Computed values

| formula | case | theory | remark | Ead (negative values indicate attraction to the surface) [eV] |
|---|---|---|---|---|
| EtSH adsorbed on hydroxylated monoclinic HfO2(-111), with 2.3 terminal OH, 2.3 bridging OH and 2.3 H2O per nm² | adsorbed without dissociation, 0.76/nm² | HSE06-D3//r2SCAN+rVV10 | not checked against measurements | -1.00 |
| XeF2 adsorbed on α-cristobalite SiO2(101) with 2.4 OSiMe3 and 2.4 OH per nm² | coverage 0.61 per nm², intact | rev-vdW-DF2//r2SCAN+rVV10 | not checked against measurements; distant slab atoms move, so it may depend on the cell's size; one of several forms of this termination; at best metastable, as a reacted form is lower in r2SCAN+rVV10 | -0.49 |
| Pt(MeCp)Me3 adsorbed on hydroxylated α-Al2O3(0001), with 15.3 bridging OH per nm² | adsorbed without dissociation, 0.73/nm² | r2SCAN+rVV10 | not checked against measurements | -0.77 |
| Si(OEt)4 adsorbed on bare Cu(111) | adsorbed without dissociation, 0.67/nm² | r2SCAN+rVV10 | this method missed its lab check | -1.34 |